compound; space group; case; method; mean NN distance [Å]; geometric slab thickness excluding atomic radii [Å]; minimum nearest-neighbour distance [Å]
CdSe₂Zn; P3m1, trigonal; (11-20) surface plane, 8.3 Å film; r2SCAN; 2.463; 6.932; 2.377
HgZnTe2; P3m1; (11-20) surface, 8.9 Å film; PBEsol; 2.640; 7.406; 2.569
GaSn; P6₃/mmc, hexagonal; (10-10) surface plane, 11.5 Å film; PBE; 2.801; 8.951; 2.608
Be₂CaGe₂; P4/nmm, tetragonal; (1 0 0) surface plane, 6.0 Å film; PBE; 2.490; 4.416; 2.319
Sr2HfRuO6; I4/m; (100) surface, 8.4 Å film; PBEsol; 2.053; 7.670; 1.816
antifluorite Mg₂Sn; -; (1 1 0) surface plane, 4.8 Å film; PBEsol; 2.878; 2.580; 2.878
NiPd; R-3m, rhombohedral; (11-20) surface plane, 5.4 Å film; PBE; 2.494; 4.138; 2.439
GeO₄Sn; P2₁/c, monoclinic; (0 0 1) surface plane, 7.7 Å film; PBE; 1.867; 7.110; 1.767